Calculated properties

compound  case  theory  remark  result
4-monolayer-thick WSe2 film stacked AbA/BcB/CbC/BaB from bottom to top  registry given bottom first, anions in caps  rev-vdW-DF2 with spin-orbit coupling  not checked against measurements  E_VBM(K) − E_vac (top side) -5.085 eV; layer 1 character of the valence-band maximum (bottom layer = 1) 0.00 %; layer 2 character of the valence-band maximum (bottom layer = 1) 0.00 %; layer 3 character of the valence-band maximum (bottom layer = 1) 1 %; layer 4 character of the valence-band maximum (bottom layer = 1) 99 %; E_CBM at wave vector 0.56 × ΓK w.r.t. the vacuum above the top surface -4.127 eV
5-layer stack of MoS2 in AbA BcB CbC BcB AbA stacking  registry given bottom first, anions in caps  optB86b-vdW  not checked against measurements  VB edge position relative to E_vac on the upper side -5.463 eV; conduction band minimum relative to the top vacuum level -4.486 eV
antiparallel bilayer HfSe2 with AbC AcB stacking  4 GPa pressure applied perpendicular to the layers, first letter is the lowest site, anion sites in capitals  rev-vdW-DF2 with spin-orbit coupling  not checked against measurements  absolute Γ-point VBM position (referenced to the vacuum above) -5.388 eV; layer 1 character of the valence-band maximum (bottom layer = 1) 69 %; layer 2 character of the valence-band maximum (bottom layer = 1) 31 %; CBM at M vs. vacuum (top surface) -5.155 eV; CBM weight on layer 1 from the bottom 18 %; CBM weight on layer 2 from the bottom 82 %
a 3-layer stack of GaS in AbbA BaaB AbbA stacking  sites lettered from the bottom, anions in capitals  HSE06 on r²SCAN+rVV10 geometries  not checked against measurements  VBM with respect to the top-side vacuum level (at 0.12 of the way from Γ to M) -6.362 eV; layer 1 character of the valence-band maximum (bottom layer = 1) 24 %; layer 2 character of the valence-band maximum (bottom layer = 1) 52 %; layer 3 character of the valence-band maximum (bottom layer = 1) 24 %; CBM at M vs. vacuum (top surface) -3.726 eV; CBM weight on layer 1 from the bottom 24 %
stack of MoSe2, MoSe2 and WSe2 (bottom to top) in AbA BcB CaC stacking  stacking sequence read from the bottom up, capital letters denote anions, lattice-matched by strain  rev-vdW-DF2  not checked against measurements  VB edge position relative to E_vac on the upper side -5.250 eV; conduction band minimum relative to the top vacuum level -4.240 eV
4-monolayer-thick MoSe2 film with AbA BcB CaC BcB stacking order  registry given bottom first, anions in caps  HSE06 on r²SCAN+rVV10 geometries  not checked against measurements  absolute Γ-point VBM position (referenced to the vacuum above) -5.424 eV; layer 1 character of the valence-band maximum (bottom layer = 1) 6 %; layer 2 character of the valence-band maximum (bottom layer = 1) 34 %; layer 3 character of the valence-band maximum (bottom layer = 1) 48 %; layer 4 character of the valence-band maximum (bottom layer = 1) 12 %; E_CBM at wave vector 0.56 × ΓK w.r.t. the vacuum above the top surface -3.878 eV
4-layer stack of BN in Ab Ba Ab Ba stacking  registry given bottom first, anions in caps  rev-vdW-DF2 with spin-orbit coupling  not checked against measurements  valence band maximum with respect to the top-side vacuum level, at 0.93 of the Γ→K distance -6.026 eV; layer 1 character of the valence-band maximum (bottom layer = 1) 18 %; layer 2 character of the valence-band maximum (bottom layer = 1) 32 %; layer 3 character of the valence-band maximum (bottom layer = 1) 32 %; layer 4 character of the valence-band maximum (bottom layer = 1) 18 %; CBM at M vs. vacuum (top surface) -1.778 eV
bilayer of α-In2Se3-type Ga2Se3 (fourfold side down) in AbBcA CbBaC stacking  registry given bottom first, anions in caps  optB86b-vdW  not checked against measurements; rough, as the gap is nearly or fully closed  VB edge position relative to E_vac on the upper side -6.138 eV; conduction band minimum relative to the top vacuum level -6.098 eV
bilayer H-MoTe2 at 0° twist with the stacking sequence AbA BcB  +4% in-plane biaxial strain, sites labeled bottom to top, uppercase for anions and lowercase for cations  rev-vdW-DF2  not checked against measurements  VB edge position relative to E_vac on the upper side -4.828 eV; conduction band minimum relative to the top vacuum level -4.499 eV
4-monolayer-thick WS2 film stacked AbA/BcB/AbA/BcB from bottom to top  registry given bottom first, anions in caps  rev-vdW-DF2 with spin-orbit coupling  not checked against measurements  absolute Γ-point VBM position (referenced to the vacuum above) -5.402 eV; layer 1 character of the valence-band maximum (bottom layer = 1) 11 %; layer 2 character of the valence-band maximum (bottom layer = 1) 43 %; layer 3 character of the valence-band maximum (bottom layer = 1) 36 %; layer 4 character of the valence-band maximum (bottom layer = 1) 10 %; E_CBM at wave vector 0.53 × ΓK w.r.t. the vacuum above the top surface -4.404 eV
a 3-layer stack of MoSi2N4 in AbBcBbA BcCaCcB AbBcBbA stacking  sites lettered from the bottom, anions in capitals  optB86b-vdW  not checked against measurements  VB edge position relative to E_vac on the upper side -5.518 eV; conduction band minimum relative to the top vacuum level -3.928 eV
monolayer α-In2Se3 (tetrahedral side up) atop monolayer α-In2Se3 (tetrahedral side down) in the AbBcA BaCcB arrangement  -4% in-plane biaxial strain, sites labeled bottom to top, uppercase for anions and lowercase for cations  HSE06 on r²SCAN+rVV10 geometries  not checked against measurements; a layer's own planes slip at some shifts, so it may keep its form only by symmetry  VBM with respect to the top-side vacuum level (at 0.17 of the way from Γ to M) -5.135 eV; layer 1 character of the valence-band maximum (bottom layer = 1) 54 %; layer 2 character of the valence-band maximum (bottom layer = 1) 46 %; conduction band edge at Γ with respect to the vacuum level above the slab -3.753 eV; CBM weight on layer 1 from the bottom 49 %; CBM weight on layer 2 from the bottom 51 %